Within harmonic transition-state theory on RPBE//rev-vdW-DF2, the reaction Mo((CH3)3CN)2(N(CH3)2)2* → Mo((CH3)3CN)2(CH3NCH2)(N(CH3)2)* + H* on Mo(110) precovered with 9.1 H per nm² (A = 1.75 nm²) (remark: may be too fast, as any rise to the separated fragments isn't counted) is found to have a log10 γ (reaction probability per gas-phase collision with the surface, no blocking by the layer, 300 °C) of -16.4.
the elementary step HI* + * → H* + I* on Ru(0001) with 5.9 I/nm² pre-adsorbed (A = 1.02 nm²) was studied in harmonic transition-state theory on r2SCAN+rVV10//rev-vdW-DF2 (remark: the same calculation in rev-vdW-DF2 missed its lab check on clean surfaces' barriers; any barrier to entering the layer is left out; the saddle is mainly another motion than the bond's breaking), where its log10 γ (reaction probability per gas-phase collision with the surface, no blocking by the layer, 300 °C) equals 0.0.
the elementary step N2H4* → 2 NH2* over Rh(111) in the presence of 1.3 coadsorbed acac ligands per nm² (1.57 nm² cell, acac: acetylacetonate) was studied in harmonic transition-state theory on r2SCAN+rVV10//rev-vdW-DF2 (remark: the same calculation in rev-vdW-DF2 missed its lab check on clean surfaces' barriers; any barrier to entering the layer is left out; the slab's lower magnetic state isn't used), where its log10 γ (reaction probability per gas-phase collision with the surface, no blocking by the layer, 300 °C) equals 0.0.
the reaction Al(acac)Cl2* → Al(acac)Cl* + Cl* on Al-terminated θ-CuAl2(001) (acac: acetylacetonate) was studied in harmonic transition-state theory on RPBE//rev-vdW-DF2, where its base-10 logarithm of the reactive sticking coefficient at 300 °C equals -5.4.
chlorine transfer from adsorbed SiClI3 to the Si-terminated TiSi(210) surface (b < c < a setting) to form adsorbed SiI3 was studied in harmonic transition-state theory on optB88-vdW//rev-vdW-DF2 (remark: the same calculation in rev-vdW-DF2 missed its lab check on barriers; an earlier saddle may be higher; it probably has a faster way to split; no saddle was found on the path), where its base-10 logarithm of the reactive sticking coefficient at 300 °C equals 0.0.
Within harmonic transition-state theory on optB88-vdW//rev-vdW-DF2, the reaction Ir(EtCp)(chd)* → Ir(cyclo[C(CHCH3)CHCHCHCH])(chd)* + H* on Ir(111) precovered with 7.4 O per nm² (1.61 nm² cell, chd: 1,3-cyclohexadiene) (remark: the same calculation in rev-vdW-DF2 missed its lab check on clean surfaces' barriers; the barrier may be too high, as the path starts above the reactants' lowest state; any barrier to entering the layer is left out; may be too fast, as any rise to the separated fragments isn't counted) is found to have a log10 γ (reaction probability per gas-phase collision with the surface, no blocking by the layer, 300 °C) of -2.4.
Al–amidinate bond cleavage on Al/Co-terminated CoAl(110) (Al(iPr-amd)I2* → AlI2* + iPr-amd*) (iPr-amd: N,N'-diisopropylacetamidinate) was studied in harmonic transition-state theory on rev-vdW-DF2 (remark: this method missed its lab check on barriers; only an estimate, as no saddle converged; further bonds break past the saddle), where its base-10 logarithm of the reactive sticking coefficient at 300 °C equals -7.3.
Within harmonic transition-state theory on RPBE//rev-vdW-DF2, N2_ads → 2 N_ads on MoSi2(112) (tetragonal, Si-terminated, N precoverage 9.7 nm⁻²) (A = 1.24 nm²) (remark: the layer has a lower arrangement that the search missed; the surface itself rearranges; may include a further rebuilding of the surface) is found to have a log10 γ (reaction probability per gas-phase collision with the surface, no blocking by the layer, 300 °C) of -19.7.